clean Mo(110), C atom (bonded to N and 2 C, and to Mo of the surface; C-N 1.40 Å, C-C 1.41 to 1.45 Å, C-surface Mo 2.19 Å) of intact adsorbed benzotriazole, adsorbed at an areal density of 0.89/nm²; PBEsol ΔSCF on r2SCAN+rVV10 geometries (remark: its lab check passed, but had no case like this); C 1s core-electron binding energy (CEBE) from E_F on a scale anchored to one measured line: 285.54 eV
clean (001)-oriented C54 TiSi2 surface, C atom (bonded to H and 2 C; 3.0 Å above the adsorbate-free surface's top heavy atom) of intact adsorbed pyridine, adsorbed at an areal density of 0.64/nm²; r2SCAN ΔSCF on r2SCAN+rVV10 geometries (remark: its lab check passed, but had no case like this; the thin slab distorts; the surface is metastable, as it has a lower form); C 1s core-electron binding energy (CEBE) from E_F on a scale anchored to one measured line: 284.35 eV
bare NiAl(110), C atom (bonded to 2 H, N and C) of intact adsorbed HNEtMe, coverage 1.08 per nm²; RPBE ΔSCF on r2SCAN+rVV10 geometries (remark: its lab check passed, but had no case like this; the hole is probably overscreened in this small cell); C 1s core-electron binding energy (CEBE) from E_F on a scale anchored to one measured line: 286.07 eV
amorphous Al2O3 with 7.2 OH per nm², C atom (in a molecule with no bond to the surface; bonded to 3 H and Si; C-Si 1.86 Å; one of 2 alike) of intact adsorbed SiMe3Cl, coverage 0.90 per nm²; HSE06 ΔSCF on r2SCAN+rVV10 geometries (remark: its lab check passed, but had no case like this; one small patch, and a learned potential made the glass; the surface is metastable, as it has a lower form; at best metastable, as a reacted form is lower); C 1s binding energy (referenced to the vacuum level of the adsorbate-free surface, calibrated to one measured line): 289.29 eV
α-cristobalite SiO2(101) surface with 4.9 single silanol groups per nm², C atom (in C10H23MoN3; bonded to 2 H and N) of the adsorbed product of the step O-Mo(NtBu)2(NMe2)* + O → O-Mo(NtBu)2(NMeCH2)* + OH (earlier: Mo(NtBu)2(NMe2)2 binds at O-H and loses NMe2 as HNMe2), adsorbed at an areal density of 0.61/nm²; HSE06 ΔSCF on r2SCAN+rVV10 geometries (remark: its lab check passed, but had no case like this; the product may have lower forms; less sure, as electrons probably drifted into a level that the hole pulls down); C 1s binding energy (referenced to the vacuum level of the adsorbate-free surface, calibrated to one measured line): 290.78 eV
pristine (-111) facet of m-ZrO2, C atom (bonded to 3 H and C) of intact adsorbed acetic acid, adsorbed at an areal density of 0.75/nm²; HSE06 ΔSCF on r2SCAN+rVV10 geometries (remark: its lab check passed, but had no case like this; at best metastable, as a reacted form is lower); C 1s binding energy (referenced to the vacuum level of the adsorbate-free surface, calibrated to one measured line): 290.27 eV
O-covered Ir(111) (0.25 ML, fcc sites, 2×2), C atom (bonded to 2 C and N, and to Ir of the surface) of intact adsorbed aniline, adsorbed at an areal density of 0.98/nm²; RPBE ΔSCF on r2SCAN+rVV10 geometries (remark: its lab check passed, but had no case like this; a bond of the surface opens); C 1s core-electron binding energy (CEBE) from E_F on a scale anchored to one measured line: 285.72 eV
pristine AlN (10-10) facet, C atom (bonded to 3 H and In, and to Al of the surface; one of 2 alike) of intact adsorbed InMe3, adsorbed at an areal density of 1.08/nm²; PBEsol ΔSCF on r2SCAN+rVV10 geometries (remark: its lab check passed, but had no case like this; partly dissociated, with a bond stretched by over 18%; at best metastable, as a reacted form is lower); C 1s binding energy (referenced to the vacuum level of the adsorbate-free surface, calibrated to one measured line): 288.72 eV
bare Ru(0001), C atom (in C2H5; bonded to 2 H and C, and to 3 Ru of the surface) of reacted GaEt3 (split into C2H5Ga (on Ru) and 2 × C2H5 (on Ru)), coverage 0.99 per nm²; PBEsol ΔSCF on r2SCAN+rVV10 geometries (remark: its lab check passed, but had no case like this; other products may be lower); C 1s core-electron binding energy (CEBE) from E_F on a scale anchored to one measured line: 284.61 eV
bare (010) surface of NiSi (space group Pnma, b < a and b < c), C atom (bonded to 3 H and C) of intact adsorbed acetic acid, adsorbed at an areal density of 0.89/nm²; r2SCAN ΔSCF on r2SCAN+rVV10 geometries (remark: its lab check passed, but had no case like this; the thin slab distorts; the surface is metastable, as it has a lower form; at best metastable, as a reacted form is lower); C 1s core-electron binding energy (CEBE) from E_F on a scale anchored to one measured line: 284.72 eV
pristine TiN (100) facet, C atom (bonded to H and 2 N) of intact adsorbed imidazole, adsorbed at an areal density of 0.86/nm²; RPBE ΔSCF on r2SCAN+rVV10 geometries (remark: its lab check passed, but had no case like this; the hole is probably overscreened in this small cell); C 1s core-electron binding energy (CEBE) from E_F on a scale anchored to one measured line: 286.59 eV
clean Cu(111), C atom (bonded to 2 H, N and C; one of 2 alike) of intact adsorbed ethylenediamine, adsorbed at an areal density of 1.14/nm²; r2SCAN ΔSCF on r2SCAN+rVV10 geometries (remark: its lab check passed, but had no case like this; the hole is probably overscreened in this small cell); C 1s core-electron binding energy (CEBE) from E_F on a scale anchored to one measured line: 286.78 eV
pristine (-111) facet of m-HfO2, C atom (in C5H7O2; bonded to H and 2 C) of reacted acetylacetone (enol) (split into C5H7O2 (on Hf) and H (on O)), adsorbed at an areal density of 0.76/nm²; r2SCAN ΔSCF on r2SCAN+rVV10 geometries (remark: its lab check passed, but had no case like this; other products may be lower); C 1s binding energy (referenced to the vacuum level of the adsorbate-free surface, calibrated to one measured line): 289.55 eV
hydroxylated wurtzite ZnO(0001), with 5.6 bridging OH per nm², C atom (in C2H5O3Zn; bonded to 2 H, O and C) of the adsorbed product of the step O-ZnEt* + O3 → O-Zn(OOOEt)* (earlier: ZnEt2 binds at O-H and loses Et as C2H6), coverage 0.92 per nm²; HSE06 ΔSCF on r2SCAN+rVV10 geometries (remark: its lab check passed, but had no case like this; the slab has an unscreened polarization field; the slab's own field lowers the top's lines by roughly 0.2 eV against the substrate's; the product may have lower forms); C 1s binding energy (referenced to the vacuum level of the adsorbate-free surface, calibrated to one measured line): 289.85 eV
bare RuAl(110), C atom (bonded to 3 H and Al, and to Ru of the surface) of intact adsorbed AlMe2Cl, coverage 1.00 per nm²; RPBE ΔSCF on r2SCAN+rVV10 geometries (remark: its lab check passed, but had no case like this; at best metastable, as a reacted form is lower); C 1s core-electron binding energy (CEBE) from E_F on a scale anchored to one measured line: 283.81 eV
gaseous (tert-butylimido)tris(ethylmethylamido)tantalum (Ta(NtBu)(NEtMe)3), C atom (bonded to 3 H and N; one of 3 alike), isolated molecule; RPBE ΔSCF on r2SCAN+rVV10 geometries (remark: its lab check passed, but lacked some of these elements); C 1s ionization potential (IP, relative to vacuum, aligned to one experimental line): 290.77 eV; ΔE_B(C 1s) relative to C bound to 4 H in CH4(g): -0.07 eV
β-phase Ga2O3 (010) facet with a hydroxyl layer of 5.8 terminally bound and 5.8 bridge-bonded OH per nm², C atom (in C3H9Si; bonded to 3 H and Si; one of 3 alike) of the adsorbed product of the step O-H* + SiMe3(NMe2) → O-SiMe3* + HNMe2, adsorbed at an areal density of 0.73/nm²; HSE06 ΔSCF on r2SCAN+rVV10 geometries (remark: its lab check passed, but had no case like this; the product may have lower forms); C 1s binding energy (referenced to the vacuum level of the adsorbate-free surface, calibrated to one measured line): 288.91 eV
bare CoSi2(111), ending in a Si-Co-Si trilayer, C atom (bonded to 3 H and Si; one of 3 alike) of intact adsorbed SiMe3(OMe), coverage 0.91 per nm²; PBEsol ΔSCF on r2SCAN+rVV10 geometries (remark: its lab check passed, but had no case like this; the hole is probably overscreened in this small cell); C 1s core-electron binding energy (CEBE) from E_F on a scale anchored to one measured line: 284.45 eV
gaseous tetraethoxotitanium (Ti(OEt)4), C atom (bonded to 2 H, O and C; one of 4 alike), isolated molecule; r2SCAN ΔSCF on r2SCAN+rVV10 geometries; C 1s ionization potential (IP, relative to vacuum, aligned to one experimental line): 291.83 eV; ΔE_B(C 1s) relative to C bound to 4 H in CH4(g): 0.99 eV; C 1s CLS in the initial-state approximation, relative to C bonded to 4 H in an isolated CH4 molecule: 1.89 eV; electronic relaxation part of the carbon 1s XPS shift, referenced to C attached to 4 H in CH4 vapour: -0.90 eV
Si(100)-(2×1):H with H–Si–Si–H dimers, C atom (in C2H5O; bonded to 2 H, O and C) of reacted MeCHO (turned into C2H5O (with H from the slab, on Si)), adsorbed at an areal density of 0.85/nm²; r2SCAN ΔSCF on r2SCAN+rVV10 geometries (remark: other products may be lower); C 1s binding energy (referenced to the vacuum level of the adsorbate-free surface, calibrated to one measured line): 290.89 eV
gaseous bis(ethylcyclopentadienyl)ruthenium (Ru(EtCp)2), C atom (bonded to H, 2 C and Ru; the lower in binding energy of 2 such; one of 4 alike), isolated molecular species; PBEsol ΔSCF on r2SCAN+rVV10 geometries (remark: its lab check passed, but lacked some of these elements); C 1s ionization potential (IP, relative to vacuum, aligned to one experimental line): 289.90 eV; ΔE_B(C 1s) relative to C bound to 4 H in CH4(g): -0.94 eV
gaseous trifluoroacetylacetone (enol) (Htfac), C atom (bonded to O and 2 C; C-O 1.24 Å, C-C 1.41 to 1.54 Å), isolated molecule; HSE06 ΔSCF on r2SCAN+rVV10 geometries; C 1s ionization potential (IP, relative to vacuum, aligned to one experimental line): 293.89 eV; ΔE_B(C 1s) relative to C bound to 4 H in CH4(g): 3.05 eV
hydroxylated hexagonal La2O3(0001), with 10.0 OH per nm², C atom (in C2H5S; bonded to 3 H and C) of the adsorbed product of the step OH* + EtSH → SEt* + H2O, coverage 0.83 per nm²; HSE06 ΔSCF on r2SCAN+rVV10 geometries (remark: its lab check passed, but had no case like this; one of several forms of this termination; the surface is metastable, as it has a lower form; the product may have lower forms; a little less sure, as it converged slowly); C 1s binding energy (referenced to the vacuum level of the adsorbate-free surface, calibrated to one measured line): 289.29 eV
bare W(110), C atom (bonded to 2 O and C, and to W of the surface) of intact adsorbed EtCOOH, coverage 0.88 per nm²; r2SCAN ΔSCF on r2SCAN+rVV10 geometries (remark: its lab check passed, but had no case like this); C 1s core-electron binding energy (CEBE) from E_F on a scale anchored to one measured line: 286.43 eV